Calculated properties

Formula & Symmetry & Functional & Result \\
\hline
ordered Sr0.5Ca0.5ReO3 & Pmn21 & DFT (r2SCAN) & density 8.16 g/cm3; crystal binding energy relative to isolated atoms 5.90 eV atom⁻¹ \\
Tm2Au5 & C2/m & DFT-PBE & E_form -0.8 eV atom⁻¹ \\
LaRu3Si2 & P6/mmm & DFT (r2SCAN) & bulk elastic modulus 183 GPa \\
CdFeOCl3 & P2/m & r²SCAN+U & E_form -1.3 eV atom⁻¹ \\
KNa2VO4 & I-42m & DFT (r2SCAN) & theoretical direct gap Eg^dir 4.31 eV \\
Zn2(NH3)H(BH4)2(NH2) & P1 & DFT-PBE & density 1.51 g/cm3; formation energy ΔEcp relative to the most competing phases 109 meV per atom; crystal binding energy relative to isolated atoms 2.99 eV atom⁻¹ \\
CsNO2 (caesium nitrite) & P3121 & DFT (r2SCAN) & volume 20 Å³/atom \\
Y2FeAlO6 & P21/c & r²SCAN+U & total magnetic moment per atom 0.0 Bohr magnetons per atom \\